Crystal & Symmetry & System & Method & Remark & Result \\
\hline
diamond (C) & - & Sn substitutional neighboring a Be substitutional, charge +1, spin 1/2, about Cs symmetry, nucleus: Sn with 6 C at 1.97 to 2.28 Å and 1 Be at 2.08 Å, part of the defect, 2.0 Å from the atom with the most spin & DD-PBE0 on HSE06 geometries & the isotropic part lacks core polarization & isotropic ¹¹⁹Sn hyperfine coupling constant A$_{iso}$ 674 MHz; anisotropic part (A∥ − a)/2 of the ¹¹⁹Sn hyperfine interaction -77.1 MHz \\
In-Ga-Zn oxide (amorphous, 2:1:2 metal atomic ratio) & - & O atom (bonded to 1 In, 1 Ga and 1 Zn; 2.73 Å from the defect) at an O vacancy (charge 0; the missing O was bonded to 1 In, 1 Ga and 1 Zn; nearest metals Ga at 1.7 Å, Zn at 1.8 Å, Zn at 2.6 Å, In at 2.9 Å and Ga at 3.7 Å) & DFT-r2SCAN & not checked against measurements; a learned potential made the glass; with the core hole its sign may differ & initial-state oxygen 1s core-electron binding energy minus its mean value in the film without defects -0.02 eV; initial-state O 1s core-level binding energy shift relative to the same atom in the defect-free structure -0.10 eV \\
InP & P63mc & wurtzite structure, in shear on (0001) along [2-1-10], other stresses relaxed & RPBE & the same calculation in r2SCAN missed its lab check & ideal shear strength τ$_{max}$ (first peak of true stress vs. strain) 5.13 GPa \\
Mo(NH$_3$)P(PF$_3$)* → MoP(PF$_3$)* + NH$_3$* on the Mo/N-terminated β-Mo$_2$N(001) surface & - & - & harmonic transition-state theory on RPBE//rev-vdW-DF2 & - & log10(k$_1$/s⁻¹), forward step, T = 200 °C 6.3; log10(k$_1$/s⁻¹), forward step, T = 300 °C 7.6; log10(k$_1$/s⁻¹), forward step, T = 400 °C 8.5 \\
Hf-site co-substituted SrHfO$_3$ perovskite (1 Zn + 2 Nb, 8-f.u. cell) & - & stress-free P$\bar{1}$ structure, most stable ordering found, pseudocubic frame with a ≤ b ≤ c & DFT (LDA) & the same calculation in r2SCAN+rVV10 missed its lab check & soft-mode frequency along the a axis 188 cm^-1; soft-mode frequency (E ∥ b) 189 cm^-1; soft-mode frequency along the c axis 164 cm^-1; soft-mode fraction of the ionic dielectric constant along a 0.11; Δε$_{soft}$/ε$_{ion}$ along b 0.13; fraction of the c-axis ionic permittivity due to the soft mode 0.19 \\
Ge & - & Bi–vacancy pair (E center), at the measured lattice, charge 0, spin 1/2, about Cs symmetry, nucleus: Ge with 4 Ge at 2.45 to 2.46 Å, 4.18 Å from the atom with the most spin, mean of 2 alike & PBEsol on HSE06 geometries & probably depends on the cell's size; sensitive to the k-mesh; rough, as it's sensitive to the k-mesh; the isotropic part lacks core polarization & ⁷³Ge isotropic HF parameter a -3.10 MHz; ⁷³Ge axial hyperfine parameter b (defined by A∥ = a + 2b) -1.59 MHz \\
excess Rh atom in non-crystalline Zn$_2$SiO$_4$ & - & charge state q = 0, lowest-energy site per supercell, averaged over supercells & r²SCAN+rVV10 on r²SCAN geometries & not checked against measurements; a learned potential made the glass; the glass settled further in some cells & dissolution energy relative to bulk Rh 2.43 eV; formation energy with μ_Rh set to the energy of an isolated Rh atom -3.35 eV \\
Si & - & Te substitutional, defect charge of +2 & r²SCAN + T-matrix & not checked against measurements & lowest-lying phonon scattering resonance frequency, phase-shift derived, sharp or broad 2.8 THz \\
transition state of the gas-phase ligand metathesis of SiH$_3$N(CH$_3$)$_2$ with SiF$_4$ yielding SiH$_2$FN(CH$_3$)$_2$ and SiHF$_3$ & - & reaction path with spin multiplicity 1 & ωB97X-D3(BJ) & - & imaginary frequency magnitude 205 cm^-1; bond length d_Si–Si of the additional intermolecular bond between the reactants 2.79 Å; MBO(Si–Si) for the extra bond between the two reactants 0.20; sum of Hirshfeld charges on the atoms of the first reactant 0.20 e \\
fluorinated β-Ga2O3(010), with 2.9 terminal F and 8.7 bridging F per nm² & - & Cl atom (bonded to 2 Ga of the surface) of reacted HfCl4 (split into Cl3Hf (on F and Ga) and Cl (on Ga)), coverage 0.73 per nm² & HSE06 ΔSCF on r²SCAN+rVV10 geometries & its lab check passed, but had no case like this; the surface is metastable, as it has a lower form; other products may be lower & Cl 2p3/2 BE (vs. E$_{vac}$ of the adsorbate-free surface, one-point calibration to experiment) 206.02 eV \\
H interstitial defect near the Al$_2$SiO$_5$–GaN(0001) interface & - & z = 5.0 Å into the a-Al$_2$SiO$_5$ from interface 1, GaN Ga face (0001) against amorphous Al$_2$SiO$_5$, coordination 1 O (q = +1) and 1 Si (q = -1) & TASK & one site in one model; a metastable level in HSE06; the H stays a proton, with its electrons on the stack's own atoms; the same calculation in HSE06 missed its lab check & thermodynamic charge-state transition energy (0/-1) from the valence band top of GaN 0.66 eV \\
gaseous AlF3(thf) & - & name: trifluoro(tetrahydrofuran)aluminium & G0W0@ωB97X-D3(BJ)//ωB97X-D3(BJ) & not checked against measurements & electron binding energy of occupied level 8, numbered downward from the highest with degenerate levels taken together 15.2 eV; electron binding energy of occupied level 9, numbered downward from the highest with degenerate levels taken together 15.3 eV; electron binding energy of occupied level 10, numbered downward from the highest with degenerate levels taken together 15.9 eV; electron binding energy of occupied level 11, numbered downward from the highest with degenerate levels taken together 16.4 eV; electron binding energy of occupied level 12, numbered downward from the highest with degenerate levels taken together 16.5 eV; electron binding energy of occupied level 13, numbered downward from the highest with degenerate levels taken together 16.7 eV \\
amorphous Ga-Zn oxide (Ga:Zn = 1:5) & - & Ga atom (bonded to 4 O; 3.56 Å from the defect) at interstitial H (charge -1; as H on metal; nearest metals Zn at 1.6 Å, Zn at 1.7 Å, Ga at 3.3 Å, Zn at 3.4 Å and Zn at 3.5 Å) & LAK on r²SCAN geometries & such values missed their lab check; a learned potential made the glass; usually not the lowest form at this charge; includes a lasting rearrangement of the glass & gallium-71 quadrupolar coupling C_Q 32.0 MHz \\
reaction Zr(CH3O)(MeCp)2(CH3)* → Zr(cyclo[C(CH2)CHCHCHCH])(CH3O)(MeCp)(CH3)* + H* on Si-terminated ZrSi2(021) (axes c < a < b) & - & - & rev-vdW-DF2 & this method missed its lab check & barrier height from the adsorbed reactant to the transition state 1.41 eV; saddle-point energy with respect to the gaseous reactant -0.01 eV \\
tetragonal Pt2 Si1 & I4/mmm, #139 & suspended (001)-oriented film, 1.89 nm in thickness,, 13 atomic layers, Si-terminated on both sides, T = 300 K, transport along [110] & PBEsol + non-self-consistent spin-orbit coupling on rescaled r²SCAN geometries & not checked against measurements & ballistic electrical conductance per unit width with a rigid -0.2 eV shift of the Fermi level 9.83 G₀/nm; ballistic electrical conductance per unit width with a rigid -0.1 eV shift of the Fermi level 9.95 G₀/nm; ballistic electrical conductance per unit width with a rigid +0.1 eV shift of the Fermi level 9.44 G₀/nm; ballistic electrical conductance per unit width with a rigid +0.2 eV shift of the Fermi level 8.86 G₀/nm \\
cubic Ru1 Ti1 & Pm$\bar{3}$m, #221 & Hf dissolved, chemical potentials bounded by the elemental phases or spontaneous vacancy formation, competing compounds not considered & RPBE on r²SCAN geometries & the same calculation in r2SCAN missed its lab check & equilibrium E$_a$ for Ti-vacancy-assisted diffusion from the ground-state site, Ru-rich 4.38 eV; activation energy for Ti-vacancy-mediated diffusion at equilibrium under Ti-rich conditions, referenced to the most stable site 5.86 eV \\
triclinic Ge4 S1 Se3 & P$\bar{1}$, #2 & W substitutional on Ge, chemically ordered alloy, 2i lattice site, coordination shell of 1 S and 2 Se with mean radius 2.53 Å & DD-RSH-CAM & - & maximum stable charge state, q$_{max}$ 1 e \\
non-crystalline In-Ga oxide of metal composition In:Ga = 1:2 & - & O atom (bonded to 2 In and 1 Ga at 1.85 to 2.12 Å), undefected host, quenched structure no. 4 & HSE06 on r²SCAN geometries & such values missed their lab check; a learned potential made the glass & ¹⁷O quadrupolar coupling constant C_Q 5.48 MHz \\
β-Si$_3$N$_4$ (0001) with surface densities of 6.0 F and 6.0 NH per square nanometre & - & one impact of a neutral 50 eV Ar atom, incidence ⊥ surface, H 0.15 Å off the incident axis at height 0.7 Å, N 0.52 Å off it at depth 0.2 Å, slab T = 0 K, depth from the top host atom (+ below, − above) & r²SCAN molecular dynamics & one trajectory, not a mean & instantaneous slab kinetic energy (t = 24.1 fs) 14.60 eV; instantaneous slab kinetic energy (t = 31.7 fs) 16.98 eV; instantaneous slab kinetic energy (t = 76.2 fs) 8.18 eV; instantaneous slab kinetic energy (t = 139 fs) 8.64 eV; instantaneous slab kinetic energy (t = 185.4 fs) 10.68 eV; instantaneous slab kinetic energy (t = 212.6 fs) 10.41 eV \\
non-crystalline In-Zn oxide of metal composition In:Zn = 5:1 & - & In atom (bonded to 5 O; 2.77 Å from the defect) at two interstitial H from a split H2 (charge 0; as one H on metal and a hydroxyl; the metals nearest to either H are In at 1.8 Å, Zn at 2.3 Å, Zn at 2.4 Å, In at 2.8 Å and In at 2.8 Å) & DFT-r2SCAN & not checked against measurements; a learned potential made the glass; with the core hole its sign may differ & initial-state indium 1s core-electron binding energy minus its mean value in the film without defects 0.12 eV; initial-state In 1s core-level binding energy shift relative to the same atom in the defect-free structure 0.42 eV \\
hydroxylated hexagonal (wurtzite) ZnO(10$\bar{1}$0) with terminal OH at 3.0, bridging OH at 3.0 and H$_2$O at 3.0 per nm² & - & Cl atom (in Cl3Ti; bonded to Ti; one of 3 alike) of the adsorbed product of the step O-H* + TiCl4 → O-TiCl3* + HCl, θ = 0.75 nm⁻² & HSE06 ΔSCF on r²SCAN+rVV10 geometries & its lab check passed, but had no case like this; the product may have lower forms & Cl 2p3/2 BE (vs. E$_{vac}$ of the adsorbate-free surface, one-point calibration to experiment) 202.60 eV \\
Hf at the coincidence interface of Cu(111) with Ti-terminated TiN(111) & - & one solute atom per 0.66 nm², matched at 4:3 surface cells, rotated by 30°, TiN strained by -2.4% and -2.4% & RPBE & not checked against measurements; an idealized interface, with no sites tried inside the TiN & min E$_{seg}$ vs. substitutional solute in bulk Cu (E$_{seg}$ < 0: segregation favored) -0.13 eV \\
adsorbed Cr monomer at a type-B step (triangular microfacet) on Cu(111) & - & - & transition-state theory on RPBE with r²SCAN+rVV10's prefactor & the same calculation in r2SCAN+rVV10 missed its lab check on barriers & hopping rate per path for step descent at 25 °C 28000 s⁻¹; hopping rate per path for step descent at 100 °C 1e+06 s⁻¹; hopping rate per path for step descent at 250 °C 6.4e+07 s⁻¹; hopping rate per path for step descent at 400 °C 6.2e+08 s⁻¹ \\
gaseous Al(hfac) & - & name: (hexafluoroacetylacetonato)aluminium & G0W0@ωB97X-D3(BJ)//ωB97X-D3(BJ) & not checked against measurements & electron binding energy of occupied level 14, numbered downward from the highest with degenerate levels taken together 18.0 eV; electron binding energy of occupied level 15, numbered downward from the highest with degenerate levels taken together 19.2 eV; electron binding energy of occupied level 16, numbered downward from the highest with degenerate levels taken together 19.5 eV; electron binding energy of occupied level 17, numbered downward from the highest with degenerate levels taken together 20.9 eV; electron binding energy of occupied level 18, numbered downward from the highest with degenerate levels taken together 21.7 eV; electron binding energy of occupied level 19, numbered downward from the highest with degenerate levels taken together 22.6 eV \\